| formula | space group | system | method | remark | result |
|---|---|---|---|---|---|
| interstitial Ag in amorphous Ta₄N | - | geometry-optimized from the largest cavities, site average | r2SCAN | not checked against measurements; a learned potential made the glass | solution energy (against bulk Ag) 1.05 eV |
| interstitial Rh in amorphous W₃₆Si₁₄N₅₀ | - | geometry-optimized from the largest cavities, site average | r2SCAN | not checked against measurements; a learned potential made the glass; the glass settled further at some sites | solution energy (against bulk Rh) 0.44 eV |
| nickel monosilicide | Pnma, no. 62 | silicon-site yttrium, rich limits from the elemental reference phases or the onset of spontaneous vacancy formation, neglecting secondary compound phases | RPBE on r2SCAN geometries | not checked against measurements | solution energy (Ni-rich, Y from bulk Y) 0.12 eV; solution energy (Si-rich, Y from bulk Y) 1.05 eV |
| interstitial La in amorphous Ti₃₇Al₂₇C₃₆ | - | geometry-optimized from the largest cavities, site average | r2SCAN | not checked against measurements; a learned potential made the glass | solution energy (against bulk La) 0.35 eV |
| ditantalum nitride | P3̄1m, no. 162 | nitrogen-site copper, energetically preferred site among the inequivalent ones | RPBE on r2SCAN geometries | not checked against measurements | solution energy (against bulk Cu and N2) 5.62 eV |
| BPSG with an atomic ratio B:P:Si = 3:2:14 (modeled as Si₂₈B₆P₄O₇₅) | - | one H2O molecule, guest in the most stable position of one cell, its centre 2.81 Å from the nearest atom of the empty glass, nearest guest–host pair H–O at 1.88 Å | r2SCAN+rVV10 | not checked against measurements; the glass is a bond-switching model | solution energy (from the free gas, negative if bound) -0.71 eV; zero-point correction to the solution energy 0.10 eV |
| a-SiO₂ (normal density, bond-switching model) | - | one He atom, guest in the most stable position of one cell, its centre 2.93 Å from the nearest atom of the empty glass, nearest guest–host pair He–O at 2.94 Å | r2SCAN+rVV10 | not checked against measurements; the glass is a bond-switching model | solution energy (from the free gas, negative if bound) -0.04 eV; zero-point correction to the solution energy 0.02 eV |
| MoSi2 | I4/mmm | interstitial W | optB86b-vdW on r2SCAN geometries | not checked against measurements; may not be converged with the cell's size; it pushes an atom of Mo off its site | solution energy (against bulk W) 7.52 eV |
| copper dialuminide | I4/mcm, no. 140 | aluminum-site silver | PBEsol on r2SCAN geometries | not checked against measurements | solution energy (against bulk Ag and bulk Al) 0.55 eV |
| titanium disilicide | Fddd, no. 70 | hydrogen trapped by the silicon vacancy, H neighboring 1 Si and 2 Ti, vacancy creation included, reference states: H₂(g) for added H, elemental silicon for removed Si | RPBE on rescaled r2SCAN geometries | not checked against measurements | solution energy (without zero-point energy) 2.32 eV; solution energy (with zero-point energy from r2SCAN) 2.36 eV |
| Ti₂AlC (titanium aluminum carbide) | P6₃/mmc, no. 194 | aluminum-site silicon | PBEsol on r2SCAN geometries | not checked against measurements | solution energy (against bulk Si and bulk Al) -0.50 eV |
| hafnium nitride | Fm3̄m, no. 225 | nitrogen-site silicon | RPBE on r2SCAN geometries | not checked against measurements | solution energy (against bulk Si and N2) 4.99 eV |
| an extra Sr atom in amorphous InGaZnO4 | - | charge +2, Fermi level at mid-gap, mean over cells' lowest sites | HSE06 on r2SCAN geometries | not checked against measurements; a learned potential made the glass | solution energy (against a free Sr atom) -7.53 eV |
| scandium trialuminide | Pm3̄m, no. 221 | carbon trapped by the aluminum vacancy, C coordination: 3 Al + 2 Sc, vacancy E_f included, reference states: C (diamond) and pure Al | r2SCAN | not checked against measurements | solution energy (without zero-point energy) 2.36 eV |
| H-free amorphous silicon oxycarbide (9% C) with one extra Na atom | - | in charge state +1, EF = (E_VBM + E_CBM)/2, averaged over the most favourable site per cell | PBEsol on r2SCAN geometries | not checked against measurements; the glass is a bond-switching model | solution energy (against bulk Na) -1.67 eV; solution energy (against a free Na atom) -2.82 eV |
| intermetallic OsAl | Pm3̄m, no. 221 | boron trapped by the aluminum vacancy, B coordinated by 8 Os and 6 Al, vacancy formation energy included, B from B₂H₆ releasing H₂, removed Al referenced to elemental Al | RPBE on rescaled r2SCAN geometries | not checked against measurements | solution energy (without zero-point energy) 2.11 eV; solution energy (with zero-point energy from r2SCAN) 1.72 eV |
| phosphosilicate glass (PSG) with P:Si = 1:8 (Si₃₂P₄O₇₄ model) | - | one Xe atom, guest in the most stable position of one cell, its centre 3.23 Å from the nearest atom of the empty glass, nearest guest–host pair Xe–O at 3.30 Å | r2SCAN+rVV10 | not checked against measurements; the glass is a bond-switching model | solution energy (from the free gas, negative if bound) -0.30 eV; zero-point correction to the solution energy 0.01 eV |
| tantalum disilicide | P6₂22, no. 180 | silicon-site sodium, rich limits from the elemental reference phases or the onset of spontaneous vacancy formation, neglecting secondary compound phases | optB86b-vdW on r2SCAN geometries | not checked against measurements | solution energy (Ta-rich, Na from bulk Na) 2.28 eV; solution energy (Si-rich, Na from bulk Na) 2.96 eV |
| non-crystalline AlN | - | one H2 molecule, guest in the most stable position of one cell, its centre 2.37 Å from the nearest atom of the empty glass, nearest guest–host pair H–N at 2.21 Å | r2SCAN on r2SCAN+rVV10 geometries | not checked against measurements; a learned potential made the glass; for the intact gas, which may also react with the glass | solution energy (from the free gas, negative if bound) 0.25 eV |
| rhodium | Fm3̄m, no. 225 | substitutional tungsten | RPBE on r2SCAN geometries | not checked against measurements | solution energy (against bulk W) -1.07 eV |
| single La atom inserted into an organosilicate glass network (SiCOH) with a 2:3 ratio of methyl groups to Si atoms | - | in charge state +1, EF = (E_VBM + E_CBM)/2, averaged over the most favourable site per cell | PBEsol on r2SCAN geometries | not checked against measurements; the glass is a bond-switching model | solution energy (against bulk La) -0.71 eV; solution energy (against a free La atom) -5.46 eV |
| WSi2 | I4/mmm | Co on Si's site, rich limits set by the pure elements or spontaneous vacancies, ignoring other compounds | r2SCAN | not checked against measurements; may not be converged with the cell's size; the lone guest isn't fully relaxed | solution energy (W-rich, Co from bulk Co) 1.27 eV; solution energy (Si-rich, Co from bulk Co) 1.73 eV |
| TiAl3 | I4/mmm | W on Al's site, the lowest of the inequivalent sites, rich limits set by the pure elements or spontaneous vacancies, ignoring other compounds | r2SCAN | not checked against measurements | solution energy (Ti-rich, W from bulk W) 0.67 eV; solution energy (Al-rich, W from bulk W) 1.25 eV |
| copper | Fm3̄m, no. 225 | F–vacancy complex, fluorine uptake from gaseous F₂ at a site bordered by 12 Cu, counting the cost of creating the vacancy | r2SCAN | not checked against measurements | solution energy (without zero-point energy) -0.74 eV |
| Mo interstitial in a-SiOCN with 11% H | - | in charge state +2, EF = (E_VBM + E_CBM)/2, averaged over the most favourable site per cell | PBEsol on r2SCAN geometries | not checked against measurements; the glass is a bond-switching model; the glass settled further in some cells | solution energy (against bulk Mo) 6.00 eV; solution energy (against a free Mo atom) -1.12 eV |
| an extra Rh atom in hydrogenated amorphous silicon carbonitride (SiCN:H) with 39% H | - | charge +2, Fermi level at mid-gap, mean over cells' lowest sites | r2SCAN+rVV10 on r2SCAN geometries | not checked against measurements; the glass is a bond-switching model; the glass settled further in some cells | solution energy (against bulk Rh) 4.50 eV; solution energy (against a free Rh atom) -1.29 eV |
| Si₂₇C₁₈O₄₅H₅₄ model of organosilicate glass (SiCOH) with a methyl-to-silicon ratio of 2:3 | - | one Kr atom, guest in the most stable position of one cell, its centre 2.64 Å from the nearest atom of the empty glass, nearest guest–host pair Kr–H at 2.87 Å | rev-vdW-DF2 on r2SCAN+rVV10 geometries | not checked against measurements; the glass is a bond-switching model | solution energy (from the free gas, negative if bound) -0.10 eV |
| single La impurity in OSG (SiCOH) with a CH3/Si ratio of 1 | - | in the 0 charge state, mean over the most stable site of each cell | r2SCAN | not checked against measurements; the glass is a bond-switching model | solution energy (against bulk La) 1.10 eV; solution energy (against a free La atom) -2.83 eV |
| PtAl2 | Fm-3m | O trapped at a vacancy of Pt, O next to 3 Al, including the vacancy's formation, O taken from O2 gas, removed Pt referred to the pure element | r2SCAN+rVV10 on rescaled r2SCAN geometries | not checked against measurements | solution energy (without zero-point energy) -0.35 eV; solution energy (with zero-point energy from r2SCAN) -0.34 eV |
| intermetallic RuTi | Pm3̄m, no. 221 | ruthenium-site aluminum | RPBE on r2SCAN geometries | not checked against measurements | solution energy (against bulk Al and bulk Ru) 0.91 eV |
| titanium nitride | Fm3̄m, no. 225 | ruthenium in an interstitial position | optB86b-vdW on r2SCAN geometries | not checked against measurements | solution energy (against bulk Ru) 9.46 eV |
| TaN | P-6m2 | Si on N's site | r2SCAN | not checked against measurements; may not be converged with the cell's size | solution energy (against bulk Si and N2) 6.22 eV |